{"formula": "tetragonal Ti2CN", "sg": "I41/amd", "case": "Sc diffusion via vacancies, atomically ordered alloy, impurity substituting for titanium and paired with a vacant titanium site", "xc": "RPBE on r²SCAN geometries", "remark": "not checked against measurements", "binding energy of the solute–vacancy pair (positive values mean binding) [eV]": 0.00}
{"formula": "trigonal W2C", "sg": "P-31m", "case": "Mg diffusion via vacancies, W-site substitutional–vacancy pair, vacancy also on the W site", "xc": "PBEsol on r²SCAN geometries", "remark": "not checked against measurements", "binding energy of the solute–vacancy pair (positive values mean binding) [eV]": 0.06}
{"formula": "hexagonal NbSi2", "sg": "P6222", "case": "Au diffusion via vacancies, Si-site substitutional–vacancy pair, vacancy also on the Si site", "xc": "r2SCAN", "remark": "not checked against measurements", "binding energy of the solute–vacancy pair (positive values mean binding) [eV]": 0.27}
{"formula": "hexagonal HfB2", "sg": "P6/mmm", "case": "Ni diffusion via vacancies, Hf-site substitutional–vacancy pair, vacancy also on the Hf site", "xc": "r2SCAN", "remark": "not checked against measurements; may not be converged with the cell's size", "binding energy of the solute–vacancy pair (positive values mean binding) [eV]": -0.35}
{"formula": "hexagonal NbN", "sg": "P-6m2", "case": "Ga diffusion via vacancies, Nb-site substitutional–vacancy pair, vacancy also on the Nb site", "xc": "PBEsol on r²SCAN geometries", "remark": "not checked against measurements", "binding energy of the solute–vacancy pair (positive values mean binding) [eV]": 0.35}
{"formula": "hexagonal VN", "sg": "P-6m2", "case": "Be diffusion via vacancies, N-site substitutional–vacancy pair, vacancy also on the N site", "xc": "optB86b-vdW on r²SCAN geometries", "remark": "not checked against measurements; a structure wasn't relaxed in its final electronic state", "binding energy of the solute–vacancy pair (positive values mean binding) [eV]": 1.07}
{"formula": "orthorhombic ZrSi2", "sg": "Cmcm", "case": "Y diffusion via vacancies, Zr-site substitution with a V_Zr partner, c < a < b setting", "xc": "PBEsol on r²SCAN geometries", "remark": "not checked against measurements", "binding energy of the solute–vacancy pair (positive values mean binding) [eV]": -0.01}
{"formula": "hexagonal Pd2Si", "sg": "P-62m", "case": "Co diffusion via vacancies, Pd-site substitutional–vacancy pair, vacancy also on the Pd site", "xc": "PBEsol on r²SCAN geometries", "remark": "not checked against measurements", "binding energy of the solute–vacancy pair (positive values mean binding) [eV]": 0.12}
{"formula": "cubic Mo3Si", "sg": "Pm-3n", "case": "Ca diffusion via vacancies, Mo-site substitutional–vacancy pair, vacancy also on the Mo site", "xc": "RPBE on r²SCAN geometries", "remark": "not checked against measurements", "binding energy of the solute–vacancy pair (positive values mean binding) [eV]": 1.65}
{"formula": "cubic ScAl", "sg": "Pm-3m", "case": "Ag diffusion via vacancies, Al-site substitutional–vacancy pair, vacancy also on the Al site", "xc": "PBEsol on r²SCAN geometries", "remark": "not checked against measurements", "binding energy of the solute–vacancy pair (positive values mean binding) [eV]": 0.01}
{"formula": "hexagonal V2AlC", "sg": "P63/mmc", "case": "Nb diffusion via vacancies, Al-site substitutional–vacancy pair, vacancy also on the Al site", "xc": "optB86b-vdW on r²SCAN geometries", "remark": "not checked against measurements", "binding energy of the solute–vacancy pair (positive values mean binding) [eV]": -0.01}
{"formula": "Ta2AlC", "sg": "P63/mmc", "case": "Na migration by the vacancy mechanism, on Al's site, paired with a vacancy of Al", "xc": "RPBE on r²SCAN geometries", "remark": "not checked against measurements", "binding energy of the solute–vacancy pair (positive values mean binding) [eV]": -0.10}
{"formula": "hexagonal TaN", "sg": "P-62m", "case": "Ga diffusion via vacancies, Ta-site substitutional–vacancy pair, vacancy also on the Ta site", "xc": "r2SCAN", "remark": "not checked against measurements; may not be converged with the cell's size", "binding energy of the solute–vacancy pair (positive values mean binding) [eV]": -0.10}